* pristine Ru(0001), surface Ru atom (bonded to 9 Ru, and to 2 C of the adsorbate; 0.3 Å above the adsorbate-free surface's top heavy atom) beside reacted W(CO)6 (split into C5O5W (on Ru) and CO (on Ru)), at a coverage of 0.99/nm²: PBEsol ΔSCF on r2SCAN+rVV10 geometries (remark: its lab check passed, but had no case like this; other products may be lower) Ru 3d5/2 core-level binding energy relative to E<sub>F</sub> (calibrated against one experimental peak) 279.75 eV, Ru 3d5/2 binding energy shift relative to the substrate peak -0.25 eV